Simulation summary

At the rev-vdW-DF2//r²SCAN+rVV10 level, AlMe3 adsorbed on amorphous HfO2 with 6.7 F per nm² (molecular adsorbate, areal density 0.84 nm⁻²) (remark: not checked against measurements; one small patch, and a learned potential made the glass; the surface is metastable, as it has a lower form) shows an adsorption energy with respect to half a free trimethylaluminium dimer of -0.94 eV. According to rev-vdW-DF2, the AlCl3 adsorption complex on clean Nb(110) (intact molecule, surface coverage 0.81 nm^-2) (remark: the same calculation in r2SCAN+rVV10 missed its lab check; at best metastable, as a reacted form is lower in r2SCAN+rVV10) has an adsorption energy E$_{ads}$, with ½ E(Al$_2$Cl$_6$) as the adsorbate reference of -1.78 eV. According to r²SCAN+rVV10, AlCl3 on a fluorinated bixbyite In2O3(111) slab with 3.4 F in bridging sites per nm² (intact molecule, surface coverage 0.56 nm^-2) (remark: not checked against measurements; a bond of the surface opens) has an adsorption energy E$_{ads}$, with ½ E(Al$_2$Cl$_6$) as the adsorbate reference of -2.14 eV. At the RPBE//r²SCAN+rVV10 level, the reaction P2(g) → P2* (adsorption of a growth species) on H-covered GaP(001)-2×2 (one H on each dimer, 1.18 nm² cell) (remark: not checked against measurements) shows an adsorption energy (negative if bound) of 0.18 eV. At the rev-vdW-DF2 level, S* on Ni/Si-terminated NiSi(111) (axes b < a < c, 1.3 S atoms/nm², most stable site) (remark: this method missed its lab check on pure metals) shows an energy of adsorption per S atom from H$_2$S gas with release of H$_2$ gas (negative for an exothermic process) of -1.38 eV. At the RPBE//r²SCAN+rVV10 level, the reaction AlCH3(g) → AlCH3* (adsorption of a growth species) on clean GaN (10$\bar{1}$0) (surface supercell of 1.32 nm²) (remark: not checked against measurements) shows an adsorption energy E$_{ad}$ (more negative means stronger binding) of -2.64 eV. At the HSE06-D3//r²SCAN+rVV10 level, AlCl3 adsorbed on fluorinated MgO(111), with 13.1 bridging F per nm² (molecular adsorbate, areal density 1.09 nm⁻²) (remark: not checked against measurements) shows an adsorption energy E$_{ads}$, with ½ E(Al$_2$Cl$_6$) as the adsorbate reference of -0.13 eV. At the rev-vdW-DF2 on r²SCAN+rVV10 geometries level, one H2S molecule on free-standing graphene with a six-atom hole (one ring) whose 6 rim atoms are replaced by O (remark: r2SCAN+rVV10 missed its lab check on the few such cases measured) shows a physisorption energy (negative if bound) of -0.246 eV. According to rev-vdW-DF2//r²SCAN+rVV10, AlMe2Cl adsorbed on β-Si3N4(0001) with 6.0 OH and 6.0 NH per nm² (coverage 0.67 per nm², intact) (remark: not checked against measurements; the surface is metastable, as it has a lower form; a bond of the surface opens) has an adsorption energy referenced to half a gas-phase [AlMe2Cl]2 molecule of -0.78 eV. According to HSE06-D3(BJ)//r²SCAN+rVV10, the reaction GaCH3(g) → GaCH3* (adsorption of a growth species) on unpassivated, adsorbate-free Si(001) surface, 2×1 (surface supercell of 2.36 nm²) (remark: not checked against measurements) has an adsorption energy E$_{ad}$ (more negative means stronger binding) of -2.47 eV. At the ωB97M-V//r²SCAN+rVV10 level, Al(CH3)2Cl/InAs(110) (clean surface) (molecular adsorbate, areal density 0.64 nm⁻²) (remark: the same calculation in r2SCAN+rVV10 missed its lab check) shows an adsorption energy referenced to half a gas-phase [AlMe2Cl]2 molecule of -0.97 eV. At the r²SCAN+rVV10 level, the reaction InCH3(g) → InCH3* (adsorption of a growth species) on H-terminated InP(001)-(2×2) (one H on each dimer, 1.39 nm² cell) (remark: not checked against measurements) shows an adsorption energy (negative if bound) of -0.88 eV. At the ωB97M-V//r²SCAN+rVV10 level, the reaction GaCH3(g) → GaCH3* (adsorption of a growth species) on clean GaAs(110) (1.35 nm² cell) (remark: not checked against measurements) shows an adsorption energy E$_{ad}$ (more negative means stronger binding) of -1.56 eV. At the RPBE on rescaled rev-vdW-DF2 geometries level, an adatom of oxygen on the (111)-oriented aluminum surface (lowest-energy site at a coverage of 2.0 O/nm²) (remark: the same calculation in rev-vdW-DF2 missed its lab check on pure metals) shows an energy of adsorption per O atom from H$_2$O gas with release of H$_2$ gas (negative for an exothermic process) of -1.58 eV. According to HSE06-D3//r²SCAN+rVV10, AlMe3 adsorbed on bare α-quartz SiO2(0001), closed by siloxane bridges (molecular adsorbate, areal density 0.70 nm⁻²) (remark: not checked against measurements) has an adsorption energy with respect to half a free trimethylaluminium dimer of -0.10 eV. According to RPBE-D3(0) on r²SCAN+rVV10 geometries, one Ne atom on free-standing graphene with a ten-atom hole (two fused rings) whose 8 rim atoms each carry one H (remark: r2SCAN+rVV10 missed its lab check on the few such cases measured) has a physisorption energy (negative if bound) of -0.058 eV. At the rev-vdW-DF2 level, AlMe2Cl adsorbed on bare θ-TaN(0001), ending in Ta (coverage 1.12 per nm², intact) (remark: the same calculation in r2SCAN+rVV10 missed its lab check; the surface is metastable, as it has a lower form; at best metastable, as a reacted form is lower in r2SCAN+rVV10) shows an adsorption energy referenced to half a gas-phase [AlMe2Cl]2 molecule of -1.61 eV. At the RPBE on rescaled rev-vdW-DF2 geometries level, an adatom of hydrogen on the (111)-oriented palladium surface (lowest-energy site at a coverage of 1.7 H/nm²) (remark: the same calculation in rev-vdW-DF2 missed its lab check on pure metals) shows an adsorption energy of H relative to ½ H$_2$(g) (negative = exothermic) of -0.43 eV. According to r²SCAN+rVV10, a single Ne atom on a pristine freestanding h-BN monolayer (remark: r2SCAN+rVV10 missed its lab check on the few such cases measured) has a physisorption energy (negative if bound) of -0.057 eV. According to HSE06-D3(BJ) on r²SCAN+rVV10 geometries, one Xe atom on free-standing graphene with a six-atom hole (one ring) whose 6 rim atoms each carry one H (remark: r2SCAN+rVV10 missed its lab check on the few such cases measured) has a physisorption energy (negative if bound) of -0.235 eV. According to RPBE-D3//r²SCAN+rVV10, AlMe2Cl adsorbed on hydroxylated α-Al2O3(0001), with 5.1 terminal OH and 5.1 bridging OH per nm² (molecular adsorbate, areal density 0.73 nm⁻²) (remark: not checked against measurements) has an adsorption energy referenced to half a gas-phase [AlMe2Cl]2 molecule of -0.99 eV. At the r²SCAN+rVV10 level, the reaction GaCH3(g) → GaCH3* (adsorption of a growth species) on clean GaSb(110) (1.58 nm² cell) (remark: not checked against measurements) shows an adsorption energy E$_{ad}$ (more negative means stronger binding) of -1.84 eV. At the vdW-DF2 level, AlMe3 adsorbed on Ru(0001), with a full layer of H in fcc hollows (molecular adsorbate, areal density 0.99 nm⁻²) (remark: not checked against measurements) shows an adsorption energy with respect to half a free trimethylaluminium dimer of -0.25 eV. At the ωB97M-V//r²SCAN+rVV10 level, Ge(100)-(2×1) with one SH and one H on each dimer (SH all on the same side of the row) and adsorbed AlCl3 (intact molecule, surface coverage 0.78 nm^-2) (remark: not checked against measurements) shows an adsorption energy E$_{ads}$, with ½ E(Al$_2$Cl$_6$) as the adsorbate reference of -0.60 eV. At the HSE06-D3(BJ) on r²SCAN+rVV10 geometries level, one molecule of H$_2$S on a suspended single-layer h-BN nanosheet with a V$_6$ pore (one hexagon removed) whose 6 edge atoms are each decorated with one H (remark: r2SCAN+rVV10 missed its lab check on the few such cases measured) shows a physisorption energy (negative if bound) of -0.214 eV. According to r²SCAN+rVV10 on rescaled rev-vdW-DF2 geometries, S(ads) on the Al-terminated (100) face of RuAl (lowest-energy site at a coverage of 1.4 S/nm²) (remark: the same calculation in rev-vdW-DF2 missed its lab check on pure metals) has an energy of adsorption per S atom from H$_2$S gas with release of H$_2$ gas (negative for an exothermic process) of -1.90 eV. At the HSE06-D3//r²SCAN+rVV10 level, the AlCl3/anatase TiO2(101) adsorption system with a bare substrate (intact molecule, surface coverage 0.86 nm^-2) (remark: not checked against measurements) shows an adsorption energy E$_{ads}$, with ½ E(Al$_2$Cl$_6$) as the adsorbate reference of -2.15 eV. According to r²SCAN+rVV10 on rescaled rev-vdW-DF2 geometries, atomic N on the Si-terminated tetragonal MoSi2(112) surface (lowest-energy site at a coverage of 1.2 N/nm²) (remark: the same calculation in rev-vdW-DF2 missed its lab check on pure metals) has a N chemisorption energy (gas ref. NH$_3$ − 3/2 H$_2$, exothermic negative) of -0.03 eV. At the BEEF-vdW on rescaled rev-vdW-DF2 geometries level, C(ads) on the Si-terminated (011) face of PtSi (axes b < a < c, 1.3 C atoms/nm², most stable site) (remark: the same calculation in rev-vdW-DF2 missed its lab check on pure metals) shows a C adatom binding energy (gas reference: CH$_4$ − 2 H$_2$, exothermic negative) of 3.36 eV. According to RPBE on rescaled rev-vdW-DF2 geometries, an adatom of sulfur on the (111)-oriented rhodium surface (lowest-energy site at a coverage of 1.8 S/nm²) (remark: the same calculation in rev-vdW-DF2 missed its lab check on pure metals) has an energy of adsorption per S atom from H$_2$S gas with release of H$_2$ gas (negative for an exothermic process) of -1.89 eV. According to r²SCAN+rVV10, one H2O molecule on free-standing monolayer 1H-MoS2 with one Mo vacancy (remark: r2SCAN+rVV10 missed its lab check on the few such cases measured) has a physisorption energy (negative if bound) of -0.192 eV. According to r²SCAN+rVV10, AlMe3 adsorbed on bare wurtzite ZnO(10-10) (molecular adsorbate, areal density 0.75 nm⁻²) (remark: not checked against measurements; at best metastable, as a reacted form is lower in r2SCAN+rVV10) has an adsorption energy with respect to half a free trimethylaluminium dimer of -1.93 eV.